DFT results

Formula, Space group, Functional, Energy at which direct absorption first reaches 1 per micrometre [eV], Calculated absorption onset relative to the band gap [eV], Energy at which direct absorption first reaches 10 per micrometre [eV], Direct absorption coefficient at 589 nm [per μm], Limiting efficiency of a 0.5-micrometre-thick solar cell based on the direct absorption spectrum [%]
Na2SeO3, P21/c, r2SCAN shifted to the HSE06 gap, 5.76, 0.05, 6.01, 0.00, 0.0
SnSi2S6, #15, r2SCAN shifted to the HSE06 gap, 2.97, 0.24, 3.25, 0.00, 4.5
RbPoO2(OH), #2, r2SCAN shifted to the HSE06 gap, 4.97, 0.54, 5.25, 0.00, 0.0
lanthanum oxyhydroxide (LaO(OH)), #11, r2SCAN shifted to the HSE06 gap, 5.93, 0.51, 6.30, 0.00, 0.0